DFT results

C3Ti5Zr in C2/m, No. 12 by r²SCAN => plasma energy in r2SCAN 3.07 eV, resistivity at 300 K of a square wire 8 nm wide in r2SCAN 56.4 μΩ cm, phonon-limited resistivity at 77 K by Ziman's formula in r2SCAN 3.50 μΩ cm, Drude lifetime of the electrons at 300 K in r2SCAN 12.4 fs, rise of the phonon-limited resistivity with temperature at 300 K in r2SCAN 0.430 % per K, ratio of the highest to the lowest resistivity by direction 1.45
DyNiSn in Pnma by r²SCAN => plasma energy in r2SCAN 3.53 eV, resistivity at 300 K of a square wire 8 nm wide in r2SCAN 38.8 μΩ cm, phonon-limited resistivity at 77 K by Ziman's formula 7.49 μΩ cm, Drude lifetime of the electrons at 300 K in r2SCAN 10.2 fs, rise of the phonon-limited resistivity with temperature at 300 K in r2SCAN 0.348 % per K, ratio of the highest to the lowest resistivity by direction in r2SCAN 1.96
Mg2N6Ti3W in R3m, No. 160, spin-orbit: if heavy by the bands' velocities (r²SCAN, with PBEsol's spin-orbit correction) => plasma energy in r2SCAN 2.79 eV
Sc2SnTe in R-3m, No. 166, spin-orbit: if heavy by the bands' velocities (r²SCAN, with PBEsol's spin-orbit correction) => plasma energy in r2SCAN 2.41 eV
GeNiPr in Pnma, No. 62 by r²SCAN => plasma energy in r2SCAN 2.87 eV, resistivity at 300 K of a square wire 8 nm wide in r2SCAN 112.3 μΩ cm, phonon-limited resistivity at 77 K by Ziman's formula in r2SCAN 24.37 μΩ cm, Drude lifetime of the electrons at 300 K 4.8 fs, rise of the phonon-limited resistivity with temperature at 300 K in r2SCAN 0.347 % per K, ratio of the highest to the lowest resistivity by direction in r2SCAN 1.44
Ag3Au4Pd5 in P-4m2, No. 115, spin-orbit: if heavy by the bands' velocities (r²SCAN, with PBEsol's spin-orbit correction) => plasma energy in r2SCAN 4.02 eV
Sc3BiSb2 in Cmcm by the bands' velocities (r²SCAN, with PBEsol's spin-orbit correction) => plasma energy in r2SCAN 1.97 eV
As5La3Th2 in I4/mmm, No. 139, spin-orbit: if heavy by the bands' velocities (r²SCAN, with PBEsol's spin-orbit correction) => plasma energy in r2SCAN 3.68 eV
Pt2Ta in Immm, No. 71, spin-orbit: if heavy by the bands' velocities (r²SCAN, with PBEsol's spin-orbit correction) => plasma energy in r2SCAN 5.85 eV